Simulation summary

Calculations on an isolated pair of neutral Cd and Tl atoms (lowest electronic state found, relative to the separate atoms) with scalar-relativistic PBE0 (remark: not checked against measurements) yield an interaction energy (0.9 Å apart) of 517.3 eV, an interaction energy (1 Å apart) of 331.0 eV and an interaction energy (1.1 Å apart) of 216.1 eV.

Calculations on an isolated pair of neutral Sr and Sn atoms (lowest electronic state found, relative to the separate atoms) with scalar-relativistic PBE0 (remark: not checked against measurements) yield an interaction energy (0.7 Å apart) of 960.8 eV, an interaction energy (0.8 Å apart) of 579.9 eV, an interaction energy (0.9 Å apart) of 358.8 eV, an interaction energy (1 Å apart) of 231.2 eV, an interaction energy (1.1 Å apart) of 154.3 eV and an interaction energy (1.2 Å apart) of 105.3 eV.

With scalar-relativistic r²SCAN, we obtain for the P + Co system (two neutral atoms in free space) (lowest electronic state found, relative to the separated-atom limit) (remark: not checked against measurements; r2SCAN's free Co atom has a configuration that isn't the lowest in CCSD(T)) an interaction energy (1.4 Å apart) of 5.688 eV, an interaction energy (1.5 Å apart) of 2.297 eV, an interaction energy (1.6 Å apart) of 0.105 eV, an interaction energy (1.8 Å apart) of -2.111 eV and an interaction energy (2 Å apart) of -2.699 eV.

With scalar-relativistic ωB97M-V, we obtain for the Kr + Ta system (two neutral atoms in free space) (lowest electronic state found, relative to the separated-atom limit) (remark: not checked against measurements) an interaction energy (0.8 Å apart) of 547.2 eV, an interaction energy (0.9 Å apart) of 342.1 eV and an interaction energy (1 Å apart) of 219.6 eV.

With scalar-relativistic ωB97M-V, we obtain for the Se + Br system (two neutral atoms in free space) (lowest electronic state found, relative to the separated-atom limit) (remark: not checked against measurements) an interaction energy (0.3 Å apart) of 7710.4 eV, an interaction energy (0.35 Å apart) of 5172.8 eV, an interaction energy (0.4 Å apart) of 3618.4 eV, an interaction energy (0.45 Å apart) of 2578.0 eV, an interaction energy (0.5 Å apart) of 1890.0 eV and an interaction energy (0.6 Å apart) of 1077.0 eV.

With scalar-relativistic ωB97M-V, we obtain for an isolated pair of neutral H and Kr atoms (lowest electronic state found, relative to the separate atoms) (remark: not checked against measurements) an interaction energy (1.2 Å apart) of 4.948 eV, an interaction energy (1.3 Å apart) of 3.663 eV, an interaction energy (1.4 Å apart) of 2.749 eV, an interaction energy (1.5 Å apart) of 2.083 eV, an interaction energy (1.6 Å apart) of 1.589 eV and an interaction energy (1.8 Å apart) of 0.940 eV.

Calculations on the Be + Cd system (two neutral atoms in free space) (lowest electronic state found, relative to the separated-atom limit) with scalar-relativistic Hartree-Fock (remark: not checked against measurements) yield an interaction energy (0.9 Å apart) of 61.04 eV, an interaction energy (1 Å apart) of 39.77 eV, an interaction energy (1.1 Å apart) of 26.91 eV, an interaction energy (1.2 Å apart) of 18.80 eV, an interaction energy (1.3 Å apart) of 13.45 eV and an interaction energy (1.4 Å apart) of 9.785 eV.

With scalar-relativistic CCSD(T), we obtain for the Ar + Re system (two neutral atoms in free space) (lowest electronic state found, relative to the separated-atom limit) (remark: not checked against measurements; lacks spin-orbit coupling, which matters here) an interaction energy (1.6 Å apart) of 13.33 eV, an interaction energy (1.8 Å apart) of 6.801 eV, an interaction energy (2 Å apart) of 3.518 eV, an interaction energy (2.2 Å apart) of 1.972 eV, an interaction energy (2.4 Å apart) of 1.171 eV and an interaction energy (2.6 Å apart) of 0.707 eV.

Calculations on an isolated pair of neutral Cs and Ta atoms (lowest electronic state found, relative to the separate atoms) with scalar-relativistic CCSD(T) (remark: not checked against measurements; lacks spin-orbit coupling, which matters here) yield an interaction energy (2.4 Å apart) of 1.039 eV, an interaction energy (2.6 Å apart) of 0.156 eV and an interaction energy (2.8 Å apart) of -0.318 eV.

Calculations on the Pd + I system (two neutral atoms in free space) (lowest electronic state found, relative to the separated-atom limit) with scalar-relativistic ωB97M-V (remark: not checked against measurements) yield an interaction energy (0.8 Å apart) of 679.6 eV, an interaction energy (0.9 Å apart) of 431.5 eV, an interaction energy (1 Å apart) of 276.9 eV, an interaction energy (1.1 Å apart) of 176.2 eV, an interaction energy (1.2 Å apart) of 112.1 eV and an interaction energy (1.3 Å apart) of 71.53 eV.

With scalar-relativistic Hartree-Fock, we obtain for the Pt + Hg system (two neutral atoms in free space) (lowest electronic state found, relative to the separated-atom limit) (remark: not checked against measurements; lacks spin-orbit coupling, which matters here) an interaction energy (2 Å apart) of 5.192 eV, an interaction energy (2.2 Å apart) of 1.911 eV and an interaction energy (2.4 Å apart) of 0.526 eV.

With scalar-relativistic CCSD(T), we obtain for the S + Sr system (two neutral atoms in free space) (lowest electronic state found, relative to the separated-atom limit) (remark: not checked against measurements) an interaction energy (0.5 Å apart) of 1196.3 eV, an interaction energy (0.6 Å apart) of 678.5 eV, an interaction energy (0.7 Å apart) of 422.9 eV, an interaction energy (0.8 Å apart) of 279.0 eV, an interaction energy (0.9 Å apart) of 187.3 eV and an interaction energy (1 Å apart) of 125.3 eV.

With scalar-relativistic CCSD(T), we obtain for the Ga + Ru system (two neutral atoms in free space) (lowest electronic state found, relative to the separated-atom limit) (remark: not checked against measurements) an interaction energy (0.9 Å apart) of 226.8 eV, an interaction energy (1 Å apart) of 143.2 eV, an interaction energy (1.1 Å apart) of 90.74 eV, an interaction energy (1.3 Å apart) of 36.12 eV, an interaction energy (1.4 Å apart) of 22.30 eV and an interaction energy (1.5 Å apart) of 13.06 eV.

Calculations on an isolated pair of neutral Mn and Os atoms (lowest electronic state found, relative to the separate atoms) with scalar-relativistic PBE0 (remark: not checked against measurements; lacks spin-orbit coupling, which matters here) yield an interaction energy (1 Å apart) of 131.3 eV, an interaction energy (1.1 Å apart) of 76.83 eV, an interaction energy (1.2 Å apart) of 44.20 eV, an interaction energy (1.3 Å apart) of 24.83 eV, an interaction energy (1.4 Å apart) of 13.55 eV and an interaction energy (1.5 Å apart) of 7.154 eV.

With scalar-relativistic r²SCAN, we obtain for the Y + Tc system (two neutral atoms in free space) (lowest electronic state found, relative to the separated-atom limit) (remark: not checked against measurements; r2SCAN's free Tc atom has a configuration that isn't the lowest in CCSD(T)) an interaction energy (1.6 Å apart) of 5.275 eV, an interaction energy (1.8 Å apart) of -0.748 eV and an interaction energy (2 Å apart) of -2.465 eV.

With scalar-relativistic r²SCAN, we obtain for the Cr + Zr system (two neutral atoms in free space) (lowest electronic state found, relative to the separated-atom limit) (remark: not checked against measurements; r2SCAN's free Zr atom has a configuration that isn't the lowest in CCSD(T)) an interaction energy (1.5 Å apart) of 5.027 eV, an interaction energy (1.6 Å apart) of 1.868 eV, an interaction energy (1.8 Å apart) of -0.518 eV and an interaction energy (2 Å apart) of -1.081 eV.